## Ba1 Rh2 Sn1 (space group R-3m, No. 166)
MACE-MPA-0 (machine-learned potential) results
lowest optical phonon at the zone centre (negative if imaginary): 38.23 cm⁻¹

## C1 Hf2 (space group P-31m, No. 162), on the lattice of Ta2C
HSE06 results
lowest optical phonon at the zone centre (negative if imaginary): 55.50 cm⁻¹

## H5 I2 N1 (space group Imm2, No. 44)
vdW-DF3-opt1 results
lowest optical phonon at the zone centre (negative if imaginary): 53.52 cm⁻¹

## CdGa2SnAs4 (space group I-42m)
r2SCAN results
lowest optical phonon at the zone centre (negative if imaginary): 59.94 cm⁻¹

## Cl1 F2 Rb1 (space group R-3m, No. 166), on the lattice of KClF2
PBEsol results
lowest optical phonon at the zone centre (negative if imaginary): 84.84 cm⁻¹
mean electronic relative permittivity: 2.191
long-wavelength refractive index (mean over directions): 1.480
birefringence (extraordinary less ordinary index): 0.249

## InAlPAs (space group Pmm2), -0.75% uniaxial strain along [001]
PBEsol results
lowest optical phonon at the zone centre (negative if imaginary): 45.49 cm⁻¹

## ordered Zr0.75Ti0.25O2 (space group P-43m, No. 215), -1.6% biaxial strain in the (001) plane
PBEsol results
lowest optical phonon at the zone centre (negative if imaginary): 140.0 cm⁻¹
mean electronic relative permittivity: 5.850
long-wavelength refractive index (mean over directions): 2.419
birefringence (extraordinary less ordinary index): -0.005

## ordered CuIn0.5Ga0.5S2 (space group I-4, No. 82), +1.5% uniaxial strain along [110]
PET-OMAD-S (machine-learned potential) results
lowest optical phonon at the zone centre (negative if imaginary): 67.60 cm⁻¹